When cubic NaMgF3 is calculated with r²SCAN+rVV10 (remark: without LO-TO splitting), the top optical phonon is 575 cm-1. When RbCaIrH6 (P3m1) is calculated with DFT-r2SCAN, the electronic permittivity is 3.20, the lowest optical vibration at Γ is 80 cm⁻¹, the highest vibration at Γ, with the longitudinal shift is 2063 cm⁻¹ and the mean frequency of the polar vibrations is 107 cm⁻¹. When HfTi2N3 (Immm) is calculated with PBEsol with the coupling to phonons, the Sommerfeld coefficient γ is 9.07 mJ/(mol K²). When B20 CoSi (P213) is calculated with r²SCAN, at 300 K with vibrations, the volume at 300 K with vibrations by r2SCAN is 10.64 Å³ per atom. When RhPdP (P-62m) (no spin) is calculated with DFT-r2SCAN, the density is 9.75 g/cm³, the cohesive energy is 4.97 eV/atom and the states at Fermi level is 0.223 per eV per atom. We ran DFT-r2SCAN on K2Cd2SnP (P4mm) and found that its volume is 28.7 Å³/atom. When TaMoTc2 (Fm-3m) is calculated with time-dependent LDA, the main peak of electron energy loss by TDDFT is 25.1 eV. We ran DFT-PBEsol on SrPtP (P-6m2) and found that its ratio of the highest to the lowest resistivity by direction is 12.88, its phonon-limited resistivity at 300 K along the best direction is 19.31 μΩ cm, its resistivity at 300 K of a square wire 8 nm wide is 27.5 μΩ cm, its Drude lifetime of the electrons at 300 K is 6.9 fs, its plasma energy in PBEsol is 5.05 eV and its phonon-limited resistivity at 77 K by Ziman's formula is 4.98 μΩ cm. We ran DFT-r2SCAN on LiPbAs (P63mc) and found that its energy of formation is -0.35 eV/atom. We ran DFT-r2SCAN on SrCu (Cmcm) and found that its phonon-limited resistivity at 300 K is 14.2 μΩ cm. When LiGeI3 (R-3) is calculated with DFT-HSE06, the calculated least direct gap is 3.33 eV. We ran r²SCAN with spin-orbit coupling on As2TeI (R-3m) and found that its band gap by r2SCAN with spin-orbit coupling is 0.00 eV and its topological band gap by r2SCAN is 0.00 eV.